Task: estimate the r²SCAN + spin-orbit coupling result for holes in Cu3TaTe2Se2 [Cmm2].
Answer: Seebeck coefficient at 600 K and a carrier concentration of 1e+18 cm⁻³ 519 μV K⁻¹, Seebeck coefficient at 600 K and a carrier concentration of 1e+19 cm⁻³ 326 μV K⁻¹, Seebeck coefficient at 600 K and a carrier concentration of 1e+20 cm⁻³ 170 μV K⁻¹ and Seebeck coefficient at 600 K and a carrier concentration of 1e+21 cm⁻³ 102 μV K⁻¹

Task: estimate the r2SCAN meta-GGA result for NaTlS₂ [R3̄m] (at 300 K).
Answer: κ_L,a 1.6 W/(m K), κ_lat (b axis) 1.6 W/(m K) and c-axis phonon thermal conductivity k_ph 0.96 W/(m K)

Task: estimate the r2SCAN meta-GGA result for Ba₄OF₆ [P6₃mc].
Answer: specific heat at constant volume at 298 K 0.376 J/(g K)

Task: estimate the HSE06 + spin-orbit coupling result for electrons in the conduction band of Cd₃BeSe₄ [P4̄3m].
Answer: Seebeck coefficient at 900 K and a carrier concentration of 1e+18 cm⁻³ -396 μV K⁻¹, Seebeck coefficient at 900 K and a carrier concentration of 1e+19 cm⁻³ -207 μV K⁻¹ and Seebeck coefficient at 900 K and a carrier concentration of 1e+20 cm⁻³ -71 μV K⁻¹

Task: estimate the HSE06 + spin-orbit coupling result for electrons in the conduction band of HgCdO₂ [R3̄m].
Answer: Seebeck coefficient at 600 K and a carrier concentration of 1e+18 cm⁻³ -457 μV K⁻¹, Seebeck coefficient at 600 K and a carrier concentration of 1e+19 cm⁻³ -263 μV K⁻¹ and Seebeck coefficient at 600 K and a carrier concentration of 1e+20 cm⁻³ -100 μV K⁻¹

Task: estimate the r²SCAN and r²SCAN+rVV10 result for Na₄P₂Se₆ [Cmce] (remark: has imaginary modes).
Answer: total (electronic + ionic) dielectric constant 8.0

Task: estimate the r2SCAN meta-GGA result for Sc₃GeSe₂ [Immm].
Answer: Sc a-axis RMS displacement at 298 K 0.086 Å, Sc rms displacement from equilibrium along b, ⟨u_b²⟩^(1/2), at 298 K 0.083 Å, √⟨u_c²⟩ of Sc at 298 K 0.085 Å, Ge a-axis RMS displacement at 298 K 0.075 Å, Ge rms displacement from equilibrium along b, ⟨u_b²⟩^(1/2), at 298 K 0.074 Å and √⟨u_c²⟩ of Ge at 298 K 0.075 Å

Task: estimate the r2SCAN meta-GGA result for half-Heusler ZrIrAs [F-43m].
Answer: average high-frequency dielectric constant ε_∞ 16.66